At the EAM (force field) level, FeCoPt$_2$Ni$_3$ (space group P2/m) shows an isotropic shear modulus μ (Hill approximation) of 54.99 GPa, a Young's modulus (Voigt–Reuss–Hill average) of 149.4 GPa, a highest zone-center phonon frequency of the computed cell of 287.8 cm^-1, an excess enthalpy over a mechanical mixture of R$\bar{3}$m Co$_2$Pt$_2$Ni$_3$ and R$\bar{3}$m Fe$_2$Pt$_2$Ni$_3$ of -3.054 meV per atom, a VRH Poisson's ratio of 0.359 and a v$_L$ (polycrystal) of 4.308 km s⁻¹.

According to MACE-MPA-0 (machine-learned potential), Ru2CuO6 (space group P42/mnm) has an isotropic shear modulus μ (Hill approximation) of 51.89 GPa, a Young's modulus (Voigt–Reuss–Hill average) of 142.5 GPa, a C$_{11}$ of 214.1 GPa, a C$_{12}$ of 157.5 GPa, a C$_{13}$ of 163.1 GPa and a C$_{33}$ of 329.4 GPa.

At the PET-MAD-S 1.6 (machine-learned potential) level, V$_3$SiGe$_5$ (space group C2) shows an isotropic shear modulus μ (Hill approximation) of 115.8 GPa, a Young's modulus (Voigt–Reuss–Hill average) of 274.3 GPa, a highest zone-center phonon frequency of the computed cell of 356.4 cm^-1, an excess enthalpy over a mechanical mixture of P6222 VSi$_2$ and P6222 VGe$_2$ of 15.98 meV per atom, a VRH Poisson's ratio of 0.185 and a v$_L$ (polycrystal) of 6.455 km s⁻¹.

At the PET-OMat-S (machine-learned potential) level, ZnCdW2Se8 (space group P2) shows an isotropic shear modulus μ (Hill approximation) of 19.09 GPa, a Young's modulus (Voigt–Reuss–Hill average) of 50.33 GPa, a highest zone-center phonon frequency of the computed cell of 244.4 cm^-1, a VRH Poisson's ratio of 0.318, a v$_L$ (polycrystal) of 3.188 km s⁻¹ and a S-wave velocity of the polycrystalline material of 1.646 km s⁻¹.

At the DFT-PBEsol level, Mg$_3$SSe$_2$ (space group Cc) shows an isotropic shear modulus μ (Hill approximation) of 16.07 GPa, a Young's modulus (Voigt–Reuss–Hill average) of 43.66 GPa, a VRH Poisson's ratio of 0.358, a v$_L$ (polycrystal) of 4.987 km s⁻¹ and a S-wave velocity of the polycrystalline material of 2.344 km s⁻¹.

According to SevenNet-l3i5 (machine-learned potential), Ti3Co2Cu3 (space group P-62m) (remark: doubtful: it relaxed to a cell whose proportions differ from the given one's by over 8%) has an isotropic shear modulus μ (Hill approximation) of 49.43 GPa, a Young's modulus (Voigt–Reuss–Hill average) of 133.3 GPa, a C$_{11}$ of 220.0 GPa, a C$_{12}$ of 119.8 GPa, a C$_{13}$ of 116.1 GPa and a C$_{33}$ of 178.8 GPa.

At the DFT-PBEsol level, Na$_3$FeSiCO$_7$ (space group P2$_1$/m) (remark: not the ground state) shows an isotropic shear modulus μ (Hill approximation) of 25.56 GPa, a Young's modulus (Voigt–Reuss–Hill average) of 68.38 GPa, a maximum spin magnetic moment on a single atom of 3.841 μ_B, a VRH Poisson's ratio of 0.338, a v$_L$ (polycrystal) of 5.847 km s⁻¹ and a S-wave velocity of the polycrystalline material of 2.896 km s⁻¹.

At the MEAM (force field) level, Co$_5$Pd (space group P$\bar{3}$m1) shows an isotropic shear modulus μ (Hill approximation) of 90.46 GPa, a Young's modulus (Voigt–Reuss–Hill average) of 237.9 GPa, a C$_{11}$ of 335.0 GPa, a C$_{12}$ of 152.5 GPa, a C$_{13}$ of 145.2 GPa and a C$_{33}$ of 374.6 GPa.

At the MACE-MPA-0 (machine-learned potential) level, La$_3$InGe (space group Fmmm) shows an isotropic shear modulus μ (Hill approximation) of 25.23 GPa, a Young's modulus (Voigt–Reuss–Hill average) of 64.36 GPa, a VRH Poisson's ratio of 0.275, a v$_L$ (polycrystal) of 3.476 km s⁻¹, a S-wave velocity of the polycrystalline material of 1.936 km s⁻¹ and an elastic-constant Debye temperature T$_D$ of 207.0 K.

At the SevenNet-0 (machine-learned potential) level, Cr$_2$GaC (space group R$\bar{3}$m) shows an isotropic shear modulus μ (Hill approximation) of 40.57 GPa, a Young's modulus (Voigt–Reuss–Hill average) of 111.5 GPa, a C$_{11}$ of 188.0 GPa, a C$_{12}$ of 105.8 GPa, a C$_{13}$ of 127.5 GPa and a C$_{33}$ of 253.6 GPa.

At the EAM (force field) level, Pt$_3$Au$_2$ (space group R$\bar{3}$m) shows an isotropic shear modulus μ (Hill approximation) of 41.18 GPa, a Young's modulus (Voigt–Reuss–Hill average) of 115.0 GPa, a C$_{11}$ of 237.8 GPa, a C$_{12}$ of 150.2 GPa, a C$_{13}$ of 147.7 GPa and a C$_{33}$ of 309.0 GPa.

When Ta2O5 (phase not stated) is measured, the shear modulus is 58 GPa (effective C44 of textured sputtered film, surface acoustic waves), the Young's modulus is 116 GPa (film, ion-beam sputtered, 150 nm on fused silica, nanoindentation continuous stiffness), the Poisson's ratio is 0.29 (film), the longitudinal speed of sound is 4.8 km/s (textured sputtered film, surface acoustic waves) and the transverse speed of sound is 2.6 km/s (textured polycrystalline sputtered film). According to DFT-HSE06, Ta$_2$O$_5$ (space group C2/m) has an isotropic shear modulus μ (Hill approximation) of 26.74 GPa, a Young's modulus (Voigt–Reuss–Hill average) of 71.46 GPa, a VRH Poisson's ratio of 0.336, a v$_L$ (polycrystal) of 4.321 km s⁻¹, a S-wave velocity of the polycrystalline material of 2.145 km s⁻¹ and an elastic-constant Debye temperature T$_D$ of 273.3 K.

According to PET-OMat-S (machine-learned potential), ordered Mg$_{0.5}$Zn$_{0.5}$S$_{0.75}$Se$_{0.25}$ (space group P4/mmm) has an isotropic shear modulus μ (Hill approximation) of 43.06 GPa, a Young's modulus (Voigt–Reuss–Hill average) of 108.1 GPa, a C$_{11}$ of 125.1 GPa, a C$_{12}$ of 43.78 GPa, a C$_{13}$ of 47.62 GPa and a C$_{33}$ of 135.8 GPa.

According to PET-OMAD-S (machine-learned potential), ZnCd$_5$S$_5$Se (space group P2) has an isotropic shear modulus μ (Hill approximation) of 18.40 GPa, a Young's modulus (Voigt–Reuss–Hill average) of 50.14 GPa, a highest zone-center phonon frequency of the computed cell of 293.8 cm^-1, an excess enthalpy over a mechanical mixture of C222 Zn$_6$S$_5$Se and C222 Cd$_6$S$_5$Se of 4.261 meV per atom, a VRH Poisson's ratio of 0.362 and a v$_L$ (polycrystal) of 4.151 km s⁻¹.

According to PET-OMat-S (machine-learned potential), RbCl3 (space group P-1) has an isotropic shear modulus μ (Hill approximation) of 1.40 GPa, a Young's modulus (Voigt–Reuss–Hill average) of 3.68 GPa, a VRH Poisson's ratio of 0.313, a v$_L$ (polycrystal) of 1.673 km s⁻¹, a S-wave velocity of the polycrystalline material of 0.873 km s⁻¹ and an elastic-constant Debye temperature T$_D$ of 82.83 K.

According to PET-MAD-S 1.6 (machine-learned potential), Cs$_2$PdH$_6$ (space group Fm$\bar{3}$m) has an isotropic shear modulus μ (Hill approximation) of 3.59 GPa, a Young's modulus (Voigt–Reuss–Hill average) of 9.76 GPa, a C$_{11}$ of 17.64 GPa, a C$_{12}$ of 8.52 GPa, a C$_{44}$ of 3.06 GPa and a VRH Poisson's ratio of 0.359.